Task: estimate the RPBE result for C15 HfZn2 [Fd-3m, no. 227].
Answer: speed of sound for longitudinal waves 4.23 km s⁻¹, transverse sound velocity 2.41 km s⁻¹ and Debye temperature (Θ_D) 310 K
Measurements on HfZn2 (Fd-3m) find a Debye temperature of 289 K (cubic Laves, MgCu2 type, calorimetric, low-temperature heat capacity).

Q: What does GGA-PBEsol give for Sm2O3 [C2/m]?
A: The E_f is -3.48 eV per atom.
Experimentally, Sm2O3 (C2/m) has a formation enthalpy of -433.9 kcal/mol (monoclinic, 298.15 K).